Computed values

DFT-r2SCAN run on Σ27 (115)[1-10] symmetric tilt grain boundary in rock-salt HfN finished: minimum Hf–Hf separation = 3.07 Å, minimum Hf-N distance = 2.08 Å, minimum N–N separation = 2.65 Å
DFT-r2SCAN run on Σ7 (21-30)[0001] symmetric tilt grain boundary in hcp Hf finished: minimum Hf–Hf separation = 2.83 Å
DFT-r2SCAN run on the (120) twin boundary in monoclinic HfO2 (remark: a lower structure may exist) finished: shortest Hf–Hf interatomic distance = 3.17 Å, shortest Hf-O distance = 1.96 Å, shortest O–O interatomic distance = 2.43 Å
rev-vdW-DF2 run on tetragonal Hf₂Zn [I4/mmm] finished: nearest-neighbour Hf-Hf distance = 3.067 Å, minimum Hf-Zn distance = 2.896 Å, nearest-neighbour Zn-Zn distance = 3.220 Å